At the PBE level, TiTaO4 (space group P-4m2) (on the lattice of YTaO4) shows a mean distance to the closest neighbouring atom of 1.997 Å and an average Ti-site bond length (4 nearest neighbors) of 2.017 Å. At the PBEsol level, SiGe (space group R3m) (-3% biaxial strain in the (11-20) plane, other dimensions held) shows a mean distance to the closest neighbouring atom of 2.328 Å, a distance from germanium to the closest atom in its first coordination shell of 2.335 Å and a longest Ge–neighbour distance in the first coordination sphere of 2.397 Å. At the PBEsol level, a sheet of Pt2SeTe shows a mean distance to the closest neighbouring atom of 2.579 Å, a thickness t measured between outermost atomic centres of 3.560 Å, an a of 3.846 Å and an average Pt-site bond length (8 nearest neighbors) of 2.671 Å. According to PBEsol, Nb2AsP (space group Imm2) ((001)-plane biaxial strain: -2.25%, cell clamped out of plane) has a mean distance to the closest neighbouring atom of 2.502 Å, a distance from phosphorus to the closest atom in its first coordination shell of 2.482 Å and a longest P–neighbour distance in the first coordination sphere of 2.502 Å. At the PBE level, ideal beta-cristobalite GeO2 (space group Fd-3m) (remark: doubtful) shows a mean distance to the closest neighbouring atom of 1.732 Å, an a of 7.999 Å and an average Ge-site bond length (4 nearest neighbors) of 1.732 Å. At the PBE level, AgCu2Ni (space group F-43m) (cell parameters taken from AgCu2Al) shows a mean distance to the closest neighbouring atom of 2.638 Å and an average Ni-site bond length (8 nearest neighbors) of 2.638 Å. At the PBEsol level, Ni3Al4 (space group C2/m) (+1% uniaxial strain along [010], other dimensions held) shows a mean distance to the closest neighbouring atom of 2.398 Å, a distance from aluminum to the closest atom in its first coordination shell of 2.379 Å and a longest Al–neighbour distance in the first coordination sphere of 2.503 Å. According to PBEsol, Si7C4Ge3 (space group Imm2) (+3% biaxial strain in the (001) plane, other dimensions held) has a mean distance to the closest neighbouring atom of 2.057 Å, a distance from germanium to the closest atom in its first coordination shell of 2.324 Å and a longest Ge–neighbour distance in the first coordination sphere of 2.378 Å. According to PBEsol, Ga4HfO8 (space group C2/m) (cell parameters taken from Ga4GeO8) has a mean distance to the closest neighbouring atom of 1.854 Å and an average Hf-site bond length (6 nearest neighbors) of 2.027 Å. At the PBE+D3(BJ) level, SnSSe (space group P3m1) (cell parameters taken from GeSSe) shows a mean distance to the closest neighbouring atom of 2.569 Å and an average Sn-site bond length (6 nearest neighbors) of 2.585 Å. According to PBE, a sheet of MoSTe has a mean distance to the closest neighbouring atom of 2.511 Å, a thickness t measured between outermost atomic centres of 3.841 Å, an a of 3.370 Å, a unit cell dimension b of 17.36 Å and an average Mo-site bond length (6 nearest neighbors) of 2.576 Å. According to PBE, cubic hafnium oxide (space group Fm-3m) (remark: doubtful) has a mean distance to the closest neighbouring atom of 2.196 Å, an a of 5.072 Å and an average Hf-site bond length (8 nearest neighbors) of 2.196 Å. In experiments on HfO2 (Fm-3m), a = 5.12 Å (fluorite). At the PBE level, spinel ZnNi2O4 ((111)-plane biaxial strain: +3.6%, cell clamped out of plane) shows a mean distance to the closest neighbouring atom of 1.997 Å, a distance from oxygen to the closest atom in its first coordination shell of 1.985 Å and a longest O–neighbour distance in the first coordination sphere of 2.062 Å. At the PBEsol level, YNbN2S (space group P-6m2) (+1% uniaxial strain along [0001], other dimensions held) shows a mean distance to the closest neighbouring atom of 2.191 Å, a distance from sulfur to the closest atom in its first coordination shell of 2.790 Å and a longest S–neighbour distance in the first coordination sphere of 2.907 Å. According to PBE, Cr3FeSi4 (space group R3) ((0001)-plane biaxial strain: +3.6%, cell clamped out of plane) has a mean distance to the closest neighbouring atom of 2.353 Å, a distance from silicon to the closest atom in its first coordination shell of 2.253 Å and a longest Si–neighbour distance in the first coordination sphere of 2.957 Å. According to r2SCAN, AgBiI4 (space group Imma) (+1.5% shear strain between [100] and [001]) has a mean distance to the closest neighbouring atom of 3.058 Å, a distance from iodine to the closest atom in its first coordination shell of 3.007 Å and a longest I–neighbour distance in the first coordination sphere of 3.279 Å. At the PBEsol level, a 2D sheet of BiSbSe3 (biaxial strain ε∥ = +2.4%) shows a mean distance to the closest neighbouring atom of 2.868 Å, a thickness t measured between outermost atomic centres of 6.739 Å, a distance from bismuth to the closest atom in its first coordination shell of 2.856 Å and a longest Bi–neighbour distance in the first coordination sphere of 3.066 Å. At the PBE level, InGaAsSb (space group R3m) (cell parameters taken from InGaPSb) shows a mean distance to the closest neighbouring atom of 2.603 Å and an average As-site bond length (4 nearest neighbors) of 2.585 Å. According to r2SCAN, PbSnSe2 (space group R-3m) (uniaxial ε_[11-20] = +3.6%, ε⊥ = 0) has a mean distance to the closest neighbouring atom of 3.034 Å, a distance from tin to the closest atom in its first coordination shell of 3.018 Å and a longest Sn–neighbour distance in the first coordination sphere of 3.076 Å. According to PBE, NiMo (space group P2/m) (cell parameters taken from NiFe) has a mean distance to the closest neighbouring atom of 2.469 Å and an average Mo-site bond length (12 nearest neighbors) of 2.536 Å. According to r2SCAN, In5ScN6 (space group P31m) (cell parameters taken from In5AlN6) has a mean distance to the closest neighbouring atom of 2.098 Å and an average Sc-site bond length (4 nearest neighbors) of 2.066 Å. At the PBE level, La2NiSnO6 (space group P21/c) ((001)-plane biaxial strain: +1.5%, cell clamped out of plane) shows a mean distance to the closest neighbouring atom of 2.174 Å, a distance from oxygen to the closest atom in its first coordination shell of 2.102 Å and a longest O–neighbour distance in the first coordination sphere of 2.169 Å. At the PBEsol level, a 2D sheet of LaYTe6 (biaxial strain ε∥ = +1.5%) shows a mean distance to the closest neighbouring atom of 3.151 Å, a thickness t measured between outermost atomic centres of 9.126 Å, a distance from yttrium to the closest atom in its first coordination shell of 3.172 Å and a longest Y–neighbour distance in the first coordination sphere of 3.279 Å. At the PBE level, sodium antimonate (space group R-3) (cell parameters taken from AgSbO3) shows a mean distance to the closest neighbouring atom of 2.098 Å and an average Na-site bond length (3 nearest neighbors) of 2.381 Å.